According to optB88-vdW, a B2 N1 P1(11-20) slab (space group R3m, No. 160) (slab thickness = 7.3 Å) has an ionization energy of 5.25 eV.
According to AM05, a film, in (010) orientation, of In1 N6 Sc2 Y3 (film thickness ca. 7 Å, Miller indices {110} in the underlying tetragonal lattice, Al substitution at the outermost Y positions) has an ionization energy of 4.51 eV.
At the r²SCAN level, a (10-10) film of MgO (about 12 Å thick) shows an ionization energy of 5.48 eV.
At the GGA-PBE level, a pyrite-type platinum diantimonide(001) slab (slab thickness = 6.5 Å) shows an ionization energy of 4.60 eV.